Simulation summary

CaVSiO₅ in C2/c was studied in r2SCAN+U (remark: has imaginary modes), where its most imaginary phonon frequency equals -207 cm-1, its highest phonon frequency equals 1014 cm-1 and its highest longitudinal phonon frequency at gamma equals 1001 cm-1.
Within r2SCAN + SOC, Sr₂Cu₂ZnO₂S₂ in I4/mmm is found to have a undoped Seebeck coefficient with scattering by density of states (900 K) of -690 μV/K.
Within r2SCAN meta-GGA, Sr2CaIrO6 in P21/c (at 300 K) is found to have a cubic forces at classical thermal displacements percent of harmonic of 16, a four phonon percent of heat carrying phonons scattering of 10 and a tunnelling percent of conductivity of 10.
BaAg(SeO4)2 in P-1 was studied in r2SCAN and HSE06, where its static dielectric constant equals 9.
Within HSE06 + SOC, holes in MgSc2S4 in Fd-3m is found to have a Seebeck coefficient at 300 K (doping 1e+18 per cm³) of 562 μV/K, a Seebeck coefficient at 300 K (doping 1e+19 per cm³) of 365 μV/K, a Seebeck coefficient at 300 K (doping 1e+20 per cm³) of 185 μV/K and a Seebeck coefficient at 300 K (doping 1e+21 per cm³) of 71 μV/K.
P-type conduction in Ag₆TaVS₈ in P-4m2 was studied in r2SCAN + SOC (remark: The undoped crystal's own electrons and holes change the coefficient by 10 μV/K or more up to 10¹⁸ per cm³ at 900 K, and the second set's often at heavier doping and lower temperature too. Those values hang on the gap, and on giving electrons and holes the same relaxation time. r2SCAN usually makes a gap too narrow. HSE06 gives these bands a gap of 1.84 eV), where its Seebeck coefficient at 300 K (doping 1e+18 per cm³) equals 539 μV/K, its Seebeck coefficient at 300 K (doping 1e+19 per cm³) equals 348 μV/K, its Seebeck coefficient at 300 K (doping 1e+20 per cm³) equals 192 μV/K and its Seebeck coefficient at 300 K (doping 1e+21 per cm³) equals 75 μV/K.
CoCr(BO3)2 in R-3 (at 600 K) was studied in r2SCAN+U, where its lattice thermal conductivity (a) equals 21 W/(m K), its lattice thermal conductivity (b) equals 21 W/(m K) and its lattice thermal conductivity (c) equals 18 W/(m K).
Within r2SCAN+U and HSE06, Ba3Ta2VO9 in P-3m1 is found to have a highest polar longitudinal frequency of 796 cm-1.
Zn2SnGeAs4 in I-4 was studied in r2SCAN meta-GGA, where its largest longitudinal e equals 0.13 C/m², its largest longitudinal d equals 1.2 pC/N, its largest shear d equals 2.8 pC/N, its size of hydrostatic d equals 0.0 pC/N, its largest longitudinal g equals 9.0 mV m/N and its largest thickness coupling k2 equals 0.1 %.
P-type conduction in Ga₂AlTe₃ in C2/m was studied in HSE06 + SOC, where its Seebeck coefficient at 600 K (doping 1e+18 per cm³) equals 581 μV/K, its Seebeck coefficient at 600 K (doping 1e+19 per cm³) equals 383 μV/K, its Seebeck coefficient at 600 K (doping 1e+20 per cm³) equals 191 μV/K and its Seebeck coefficient at 600 K (doping 1e+21 per cm³) equals 55 μV/K.
Within r2SCAN+rVV10, Lu₂MgSe₄ in Fd-3m (at a temperature of 600 K) is found to have a lattice thermal conductivity of 2.6 W/(m K), an isotopically pure lattice thermal conductivity of 2.6 W/(m K), a lattice thermal conductivity in 100 nm grains of 1.6 W/(m K), a lattice thermal diffusivity of 1.7 mm²/s, an isochoric heat capacity of 1.54 MJ/(m³ K) and a heat capacity weighted anharmonic linewidth percent of frequency of 3.0.
Ga4SnSe7 in Pc was studied in r2SCAN and r2SCAN+rVV10, where its electronic permittivity equals 6.81, its ionic permittivity equals 8.04, its refractive index equals 2.61, its birefringence equals 0.115, its reflectance below the gap equals 0.199 and its electronic polarisability equals 49.8 Å³ per formula unit.
Electrons in Sb2AsS2 in C2/m was studied in HSE06 + SOC, where its highest power factor over relaxation time (300 K) equals 10 ×10¹⁰ W/(m K² s), its highest power factor over relaxation time (600 K) equals 33 ×10¹⁰ W/(m K² s) and its highest power factor over relaxation time (900 K) equals 59 ×10¹⁰ W/(m K² s).
MgSiS₃ in P2₁/m (at a temperature of 600 K) was studied in r2SCAN+rVV10, where its frequency below which heat is carried in 100 nm grains (50%) equals 79 cm-1 and its frequency below which heat is carried in 100 nm grains (90%) equals 378 cm-1.
Within r2SCAN + SOC, p-type conduction in calcium metaborate(I) is found to have a highest power factor over relaxation time (300 K) of 11 ×10¹⁰ W/(m K² s), a highest power factor over relaxation time (600 K) of 20 ×10¹⁰ W/(m K² s) and a highest power factor over relaxation time (900 K) of 23 ×10¹⁰ W/(m K² s).
Holes in GeBr2F10 in P21/c was studied in r2SCAN + SOC (remark: The holes are so heavy that they may hop rather than move in bands, which the calculation assumes), where its Seebeck coefficient at 600 K (doping 1e+18 per cm³) equals 837 μV/K, its Seebeck coefficient at 600 K (doping 1e+19 per cm³) equals 638 μV/K, its Seebeck coefficient at 600 K (doping 1e+20 per cm³) equals 440 μV/K and its Seebeck coefficient at 600 K (doping 1e+21 per cm³) equals 241 μV/K.
Within r2SCAN meta-GGA, Ti(TeO₃)₂ in P2₁/c (at a temperature of 300 K) is found to have a median free path (heat carriers) of 5.2 nm, a median speed (heat carriers) of 2.0 km/s and a median lifetime (heat carriers) of 3.0 ps.
Within r2SCAN meta-GGA, La₄Zr₃O₁₂ in P1 is found to have a spontaneous polarisation of 39.2 μC/cm², a switching barrier upper bound of 53.3 meV/atom, a polar well depth upper bound of 53.3 meV/atom, an ideal switching field upper bound of 22.9 MV/cm and a non-polar reference's energy above the crystal of 53.3 meV/atom.
Within HSE06 + SOC, p-type conduction in Ba₂SrSeO₆ in Fm-3m is found to have a Seebeck coefficient at 600 K (doping 1e+18 per cm³) of 836 μV/K, a Seebeck coefficient at 600 K (doping 1e+19 per cm³) of 638 μV/K, a Seebeck coefficient at 600 K (doping 1e+20 per cm³) of 439 μV/K and a Seebeck coefficient at 600 K (doping 1e+21 per cm³) of 241 μV/K.
Within r2SCAN+rVV10, SrSnO₂ in Pmmn (remark: without LO-TO splitting) is found to have a highest zone-center phonon frequency of 691 cm-1.
Ba2LuInSe5 in Cmc21 (at 300 K) was studied in r2SCAN+rVV10, where its frequency below which heat is carried in 100 nm grains (50%) equals 43 cm-1 and its frequency below which heat is carried in 100 nm grains (90%) equals 106 cm-1.
Within r2SCAN meta-GGA, CaCu₂O₃ in Pmmn is found to have a highest phonon frequency of 675 cm-1, a highest longitudinal phonon frequency at gamma of 675 cm-1, a mean phonon frequency of 306 cm-1, a Debye temperature of the mean phonon frequency of 587 K, a widest phonon gap of 0 cm-1 and a zero point energy of 56.9 meV/atom.
Within HSE06 + SOC, p-type conduction in Zn₈TeSe₇ in F-43m is found to have a Seebeck coefficient at 300 K (doping 1e+18 per cm³) of 485 μV/K, a Seebeck coefficient at 300 K (doping 1e+19 per cm³) of 290 μV/K, a Seebeck coefficient at 300 K (doping 1e+20 per cm³) of 120 μV/K and a Seebeck coefficient at 300 K (doping 1e+21 per cm³) of 38 μV/K.
Ba₂TbNbO₆ in I4/m (at a temperature of 300 K) was studied in r2SCAN meta-GGA, where its median free path (heat carriers) equals 1.4 nm, its median speed (heat carriers) equals 2.1 km/s and its median lifetime (heat carriers) equals 0.66 ps.